Simulation summary

r2SCAN+D3(BJ) predicts that MgAg2SiS4 in I-42m has a static dielectric constant ε0 of 7.6. DFT-PBEsol predicts that Cd₃SnSe₄ in No. 121 has a static dielectric constant ε0 of 13.2. DFT-PBEsol predicts that Ba₂TeH₂ in No. 164 (8 GPa) has a static dielectric constant ε0 of 10.0. DFT-PBEsol gives ordered Cd₀.₂₅Zn₀.₇₅Te in No. 160 (remark: doubtful) a static dielectric constant ε0 of 11.8. DFT-PBEsol gives InGaAl2O6 in R-3 a static dielectric constant ε0 of 11.1. DFT-PBEsol gives HfSi₃C₄ in No. 115 (remark: doubtful) a static dielectric constant ε0 of 14.1. DFT-r2SCAN predicts that ZrTi₂Pt₃Si₃ in No. 156 has a static dielectric constant ε0 of 20.8. DFT-r2SCAN predicts that B₅P₂AsBi₂ in No. 5 (10 GPa) has a static dielectric constant ε0 of 12.2. DFT-PBEsol predicts that MgB₂Se₂S₂ in No. 8 has a static dielectric constant ε0 of 13.2. DFT-PBEsol predicts that tetragonal hafnia (-1% strain applied along the [110] axis) has a static dielectric constant ε0 of 69.7. In the lab, unstrained HfO2 (phase not stated) shows a static permittivity of 25 (bulk value). SG4 gives KRbAl₂S₄ in No. 6 a static dielectric constant ε0 of 9.9. DFT-PBEsol gives Na₂BaSrSb₂ in No. 115 a static dielectric constant ε0 of 10.7.